DFT results

At the r2SCAN+rVV10 level, the ligand transfer F* + SiCl2(CH3)2 → Cl* + SiFCl(CH3)2, which hands Cl to a top Si atom (originally bonded to 3 O and 1 F) on amorphous SiO2 surface with an F coverage of 4.1 nm⁻² (1.45 nm² cell) (remark: one patch of a glass that a learned potential made) shows a Cl-Si distance at the transition state (a bond that the reaction forms) of 2.15 Å, a Si-F distance at the transition state (a bond that the reaction forms) of 1.90 Å, a Si-Cl distance at the transition state (a bond that the reaction breaks) of 2.42 Å, a F-Si distance at the transition state (a bond that the reaction breaks) of 1.92 Å and a lower bound on the transition state's imaginary frequency of 118 cm-1.